Crystal, Symmetry, System, Method, Result
Hf3ZrO8, P-42m, -3% uniaxial strain along [001], PET-OMat-S+D3(BJ) (machine-learned potential), "strain-induced change in total energy 9.638 meV per atom; σ (uniaxial, tension positive) -9.727 GPa"
WMoS3Se, P3m1, +1.6% biaxial strain in the (0001) plane, GFN1-xTB (tight binding), strain-induced change in total energy 5.532 meV per atom; direction-averaged in-plane stress σ_ip (positive for tension) 3.031 GPa
TiPbBr6, -, "2D sheet, +3.2% uniaxial strain along the shortest lattice vector", MACE-MPA-0 (machine-learned potential), strain-induced change in total energy 1.335 meV per atom; uniaxial stress (tension positive) 0.232 N/m
4H-SiC, -, "+1% strain along the [0001] axis, no transverse cell relaxation", PET-OMat-S (machine-learned potential), "strain-induced change in total energy 1.703 meV per atom; σ (uniaxial, tension positive) 5.177 GPa"
2H-WSe2, P63/mmc, -3% biaxial strain in the (0001) plane, GFN1-xTB (tight binding), strain-induced change in total energy 22.74 meV per atom; direction-averaged in-plane stress σ_ip (positive for tension) -6.797 GPa
ZnSiO3, R32, +2% biaxial strain in the (0001) plane, rigid-ion Morse (force field), strain-induced change in total energy 10.14 meV per atom; direction-averaged in-plane stress σ_ip (positive for tension) 8.723 GPa
Al2CuIr, P6_3mc, "ε_[1-100] = +2.4%, uniaxial", SevenNet-0 (machine-learned potential), "strain-induced change in total energy 2.388 meV per atom; σ (uniaxial, tension positive) 2.164 GPa"
SnHfSi2O8, I-4m2, (001)-plane biaxial strain: -1.2%, MACE-MPA-0 (machine-learned potential), strain-induced change in total energy 3.492 meV per atom; direction-averaged in-plane stress σ_ip (positive for tension) -4.364 GPa